When BiNiO4 (I4_1md, no. 109) is calculated with r2SCAN, the shear modulus G is 52 GPa and the Young's modulus E is 141 GPa.
We ran r²SCAN+rVV10 on LaAlS3 (C2/c) and found that its shear modulus G is 22 GPa and its Young's modulus E is 59 GPa.
When Ba4As2Se (I-42d, no. 122) is calculated with r2SCAN, the shear modulus G is 19 GPa and the Young's modulus E is 48 GPa.
When NaCaSb (F-43m) is calculated with r2SCAN, the shear modulus G is 19 GPa and the Young's modulus E is 46 GPa.
We ran r²SCAN+rVV10 on SrY6ThON7 (P4/mmm, no. 123) and found that its shear modulus G is 109 GPa and its Young's modulus E is 266 GPa.
When In8SbP7 (F-43m) is calculated with r²SCAN+rVV10, the shear modulus G is 32 GPa and the Young's modulus E is 82 GPa.
When Chevrel-phase Mo3Te4 is calculated with r²SCAN+rVV10, the shear modulus G is 16 GPa and the Young's modulus E is 42 GPa.
We ran r2SCAN on UCo2Ge2 (I4/mmm) and found that its shear modulus G is 70 GPa and its Young's modulus E is 180 GPa.
We ran r2SCAN on GaCr(BO3)2 (R-3, no. 148) and found that its shear modulus G is 123 GPa and its Young's modulus E is 309 GPa.
When ilmenite NaBiO3 is calculated with r2SCAN, the shear modulus G is 32 GPa and the Young's modulus E is 82 GPa.
When Mo8TcS15 (P3m1, no. 156) is calculated with r²SCAN+rVV10, the shear modulus G is 34 GPa and the Young's modulus E is 87 GPa.
When CoVO4 (Cmcm, no. 63) is calculated with r²SCAN+U, the shear modulus G is 73 GPa and the Young's modulus E is 183 GPa.